Calculated properties

Hf5Se4 (I4/m) | r2SCAN (remark: doubtful) | density of states within about 0.2 eV of the Fermi energy 0.389 states/eV per atom
TaMoRuCo5 (Pmm2) | BLYP | density of states within about 0.2 eV of the Fermi energy 0.885 states/eV per atom
TiAu₆In (C2/m, #12) | optPBE-vdW | density of states within about 0.2 eV of the Fermi energy 0.409 states/eV per atom
EuAu (Cmcm, #63) | r2SCAN (remark: doubtful: the average over energy may be far from the value at the Fermi level itself, and can even change the other way) | density of states within about 0.2 eV of the Fermi energy 1.180 states/eV per atom
Y₂ZnIn (P4/mmm, #123) | HSE06 | density of states within about 0.2 eV of the Fermi energy 0.492 states/eV per atom | mean Fermi velocity ⟨vF⟩ 4.780 10⁵ m/s
MoAg (Pmma), on the lattice of MoPt | HSE06 | density of states within about 0.2 eV of the Fermi energy 0.510 states/eV per atom | mean Fermi velocity ⟨vF⟩ 6.150 10⁵ m/s
LaMn2GeSi (I4mm) | PBEsol+SOC | density of states within about 0.2 eV of the Fermi energy 0.637 states/eV per atom | maximum local spin moment 1.899 Bohr magnetons | maximum magnitude of the site-projected orbital moment 0.027 Bohr magnetons
Pb₃Cu₂SSe₄ (R3m, #160) | PBEsol | density of states within about 0.2 eV of the Fermi energy 0.435 states/eV per atom
Mg6NiGa2 (P-62m) | LDA (remark: doubtful) | density of states within about 0.2 eV of the Fermi energy 0.363 states/eV per atom
Ni₂Pd₄Ge₃ (Amm2, #38), -2% biaxial strain in the (001) plane | r2SCAN | density of states within about 0.2 eV of the Fermi energy 0.298 states/eV per atom
MnNi₅Ga₄ (P4/mmm, #123), at 10 GPa | SOGGA | density of states within about 0.2 eV of the Fermi energy 0.506 states/eV per atom | degree of spin polarisation around EF -8.07 % | maximum local spin moment 3.271 Bohr magnetons
Ta₅WMn₄ (P4/mmm, #123), at 3 GPa | HISS | density of states within about 0.2 eV of the Fermi energy 0.286 states/eV per atom
FeRh₇ (I4/mmm, #139) | PBEsol | density of states within about 0.2 eV of the Fermi energy 1.308 states/eV per atom | degree of spin polarisation around EF 13.53 % | Hill shear modulus 155.9 GPa | Young's modulus (Voigt–Reuss–Hill average) 392.4 GPa | C11 422.4 GPa | C12 200.9 GPa
D022 NbAl3 (I4/mmm), -1% biaxial strain in the (110) plane | PBEsol | density of states within about 0.2 eV of the Fermi energy 0.160 states/eV per atom | mean Fermi velocity ⟨vF⟩ 2.918 10⁵ m/s | elastic strain energy 3.431 meV per atom | mean in-plane stress σ∥ (positive = tensile) -3.589 GPa
TaMo₂B₂ (P4/mbm, #127), +2.4% biaxial strain in the (001) plane, other dimensions held | r2SCAN | density of states within about 0.2 eV of the Fermi energy 0.513 states/eV per atom | mean in-plane stress σ∥ (positive = tensile) 15.54 GPa
Si₇C (Pm, #6), +3% biaxial strain in the (100) plane, other dimensions held | rSCAN | density of states within about 0.2 eV of the Fermi energy 0.048 states/eV per atom
Hf3Zr2In3 (Immm), on the lattice of Hf3Ti2In3 | PBEsol | density of states within about 0.2 eV of the Fermi energy 0.788 states/eV per atom | Hill shear modulus 53.29 GPa | Young's modulus (Voigt–Reuss–Hill average) 142.1 GPa | Hill-averaged Poisson ratio 0.334 | longitudinal wave velocity of the polycrystalline aggregate 4.383 km/s | transverse sound velocity vt of the polycrystalline aggregate 2.191 km/s
NiNb₂S₄Se₂ (C2/m, #12), +3.6% shear strain between [001] and [010] | r²SCAN+rVV10 | density of states within about 0.2 eV of the Fermi energy 0.175 states/eV per atom
SrCu2O3 (Cmmm), +3% uniaxial strain along [001] | HSE06 | density of states within about 0.2 eV of the Fermi energy 0.191 states/eV per atom
SrCa2Sn4 (Immm) | PBEsol | density of states within about 0.2 eV of the Fermi energy 0.463 states/eV per atom | Hill shear modulus 16.86 GPa | Young's modulus (Voigt–Reuss–Hill average) 44.05 GPa | Hill-averaged Poisson ratio 0.306 | longitudinal wave velocity of the polycrystalline aggregate 3.479 km/s | transverse sound velocity vt of the polycrystalline aggregate 1.838 km/s
A15 Cr₃Pt (Pm-3n, #223) | PBEsol | density of states within about 0.2 eV of the Fermi energy 1.390 states/eV per atom
B₄P₂BiSb (P3m1, #156) | PBEsol | density of states within about 0.2 eV of the Fermi energy 0.101 states/eV per atom
SrAu₂Ga₂ (P4/nmm, #129), at 4 GPa | r²SCAN+SOC | density of states within about 0.2 eV of the Fermi energy 0.396 states/eV per atom
WNiP (P-62m, #189), -3.6% uniaxial strain along [0001] | HSE06 | density of states within about 0.2 eV of the Fermi energy 0.537 states/eV per atom
FeSn (P6/mmm) | LDA | density of states within about 0.2 eV of the Fermi energy 1.024 states/eV per atom | degree of spin polarisation around EF -46.30 % | maximum local spin moment 1.473 Bohr magnetons [experimental value: ordered moment 1.5 μB (B35, for Fe, 77 K)]
ScAuPd (P4/mmm, #123) | r2SCAN | density of states within about 0.2 eV of the Fermi energy 0.544 states/eV per atom | Hill shear modulus 40.00 GPa | Young's modulus (Voigt–Reuss–Hill average) 109.1 GPa | C11 151.2 GPa | C12 127.7 GPa | C13 108.1 GPa
Ca₅In₄Al (P4/mmm, #123), on the lattice of Ca5Mg4Al | r²SCAN+SOC | density of states within about 0.2 eV of the Fermi energy 0.438 states/eV per atom
ZrV2C (Cmcm), on the lattice of TaV2C | PBEsol | density of states within about 0.2 eV of the Fermi energy 0.748 states/eV per atom
IrMgIn₃ (Pm-3m, #221), on the lattice of CoMgIn3 | OFR2 | density of states within about 0.2 eV of the Fermi energy 0.426 states/eV per atom
YbPt₅ (P6/mmm, #191) | PBEsol | density of states within about 0.2 eV of the Fermi energy 0.575 states/eV per atom
CaPdP (P6₃/mmc, #194), on the lattice of SrPdP | TM | density of states within about 0.2 eV of the Fermi energy 0.533 states/eV per atom
dicobalt triselenide (P2₁/m, #11) | r2SCAN | density of states within about 0.2 eV of the Fermi energy 0.362 states/eV per atom